Task: estimate the DFT (r2SCAN) result for CoCuNiSe₄ (Imma).
Answer: average volume per atom 17.9 Å^3/atom

Task: estimate the r2SCAN+U+rVV10 result for Mn2ZrF8·6H2O (C2/c).
Answer: largest local spin moment inside an integration sphere 4.25 μB and stabilization energy of the best altermagnetic state over the best competing magnetic state -0.1 meV per magnetic atom

Task: estimate the DFT (r2SCAN) result for BaCuInS₃ (Cmcm).
Answer: hole effective mass along a 0.85 m_e, hole effective mass along the c axis 3.6 m_e and hole mass along the b-axis 26 m_e

Task: estimate the DFT (r2SCAN) result for Sc2NiSi (Amm2).
Answer: reflectivity for light of wavelength 450 nm 47 %, reflectivity for light of wavelength 550 nm 50 %, reflectivity for light of wavelength 633 nm 57 % and reflectivity for light of wavelength 650 nm 57 %

Task: estimate the DFT (r2SCAN) result for AgGa₂Mg₂ (C2/m).
Answer: density of states at the Fermi level 0.28 per eV per atom

Task: estimate the DFT (r2SCAN) result for AlCo₂U₂ (P4/mbm).
Answer: bulk elastic modulus 109 GPa

Task: estimate the DFT (r2SCAN) result for Ag₅Ga₂Sn (Immm).
Answer: unscreened free-electron (Drude) plasma energy 6.91 eV, lowest unscreened intraband plasma energy over electric-field directions 6.32 eV, lowest plasmon energy 10.14 eV, negative of the ratio of the real to the imaginary part of the permittivity at 633 nm 1.4, solar absorptivity of the opaque material 20 % and fraction of daylight transmitted by a 10-nm-thick film 21 %

Task: estimate the DFT (r2SCAN) result for V3C2P (P63/mmc).
Answer: bulk elastic modulus 254 GPa

Q: What does DFT (r2SCAN) give for Sc8PSe3S4 (R-3m)?
A: The unscreened free-electron (Drude) plasma energy is 3.73 eV, the lowest unscreened intraband plasma energy over electric-field directions is 3.62 eV, the lowest plasmon energy is 19.02 eV, the negative of the ratio of the real to the imaginary part of the permittivity at 633 nm is 0.83, the solar absorptivity of the opaque material is 46 % and the fraction of daylight transmitted by a 10-nm-thick film is 70 %.

Task: estimate the DFT (r2SCAN) result for MoFe4Pt (F-43m).
Answer: unscreened free-electron (Drude) plasma energy 3.59 eV, lowest plasmon energy 21.85 eV, solar absorptivity of the opaque material 38 %, fraction of daylight transmitted by a 10-nm-thick film 15 % and mean ε2 over 800–2500 nm (interband only, no Drude term) 50

Q: What does DFT (r2SCAN) give for AuRu₄Zr₅ (P4/mmm)?
A: The average Bader charge of Zr is 1.55 e, the average Bader charge of Ru is -1.58 e and the average Bader charge of Au is -1.41 e.

Q: What does DFT (r2SCAN) give for Co₃Si₅Zr₂ (Ibam)?
A: The average Bader charge of Zr is 1.66 e, the average Bader charge of Co is -1.09 e and the average Bader charge of Si is -0.01 e.

Q: What does r2SCAN+U give for Ba₄O₁₂PuRu₃ (R3̄m)?
A: The Ru 4d orbital occupancy per atom is 5.9, the normalized first moment of the occupied Ru 4d projected density of states about EF is -3.83 eV, the O 2p orbital occupancy per atom is 4.9 and the normalized first moment of the occupied O 2p projected density of states about EF is -3.98 eV.

Task: estimate the hybrid DFT (HSE06) result for Mg3CdBr8 (R-3m).
Answer: calculated Eg^dir 4.50 eV and calculated energy gap including spin-orbit interaction 4.41 eV

Q: What does DFT (r2SCAN) give for Mg6PdAu5 (Immm)?
A: The N_4d(EF) of Pd in states/(eV·Pd atom) is 0.15 and the N_5d(EF) of Au in states/(eV·Au atom) is 0.047.

Q: What does DFT (r2SCAN) give for Au₁₂Ca (I4/mmm)?
A: The NN Au–Au separation is 2.76 angstrom and the first-neighbor distance r(Ca–Au) is 3.22 angstrom.

Q: What does DFT (r2SCAN) give for SrCuOSe (P63mc)?
A: The density of states at the Fermi level is 0.66 per eV per atom.

Task: estimate the DFT (r2SCAN) result for dhcp Co.
Answer: average Bader volume of Co 10.7 Å3

Task: estimate the hybrid DFT (HSE06) result for AlGaO₆Te (P4₂nm).
Answer: calculated electronic band gap 3.69 eV

Task: estimate the r2SCAN+U result for MgFeGe2O6 (C2/c).
Answer: enthalpy of formation -2.10 eV atom⁻¹

Task: estimate the DFT (r2SCAN) result for antiperovskite InNSc₃ (Pm3̄m).
Answer: Sc 3d orbital occupancy per atom 1.7, normalized first moment of the occupied Sc 3d projected density of states about EF -2.36 eV, In 5s orbital occupancy per atom 1.2, normalized first moment of the occupied In 5s projected density of states about EF -6.40 eV, In 5p orbital occupancy per atom 2.9 and normalized first moment of the occupied In 5p projected density of states about EF -2.15 eV

Q: What does DFT (r2SCAN) give for HTa (Cccm)?
A: The hyperbolic window width is 0.00 eV and the mean ε2 over 800–2500 nm (interband only, no Drude term) is 30.

Q: What does DFT (r2SCAN) give for H₂HoO₄Tm (Pm) (remark: 4f levels left out)?
A: The E_hull is 1 meV atom⁻¹ and the density ρ is 7.85 g/cc.

Task: estimate the DFT (r2SCAN) result for Eu₆NpO₁₂ (R3̄).
Answer: μ0M 1.53 T

Q: What does DFT (r2SCAN) give for ZrRh (Pm-3m)?
A: The plasma energy is 6.97 eV, the root mean square (RMS) electron velocity on the Fermi surface is 5.97 ×10⁵ m/s and the resistivity–mean free path product (ρλ) is 6.19 ×10⁻¹⁶ Ω m².

Task: estimate the DFT (r2SCAN) result for NbNi₁₂Sb₃ (P4/mmm).
Answer: slope of ln(magnetic moment) vs. ln(volume) 5.03 and bulk modulus −V(∂P/∂V) 191 GPa

Q: What does r2SCAN+rVV10 give for Br₆Li₂PbSr (R3)?
A: The enthalpy of formation is -1.70 eV atom⁻¹.

Task: estimate the DFT (r2SCAN) result for Ti3VN (Pm-3m).
Answer: lightness in the CIE L*a*b* color space 76, CIELAB a* 1, CIE b* -1 and C* 2

Task: estimate the DFT (r2SCAN) result for La12Co6Pt (Im-3).
Answer: magnetic moment 0.00 Bohr magnetons per atom

Task: estimate the DFT (r2SCAN) result for ν-BDyO₃.
Answer: average Bader charge of Dy 2.27 e, average Bader charge of B 2.41 e and average Bader charge of O -1.56 e

Task: estimate the DFT (r2SCAN) result for HfMn₂ (P6₃/mmc).
Answer: average Bader volume of Hf 15.7 Å3 and average Bader volume of Mn 15.8 Å3

Q: What does DFT (r2SCAN) give for K3TlLa2O6 (C2/m)?
A: The calculated min. direct gap (incl. SOC) is 2.37 eV.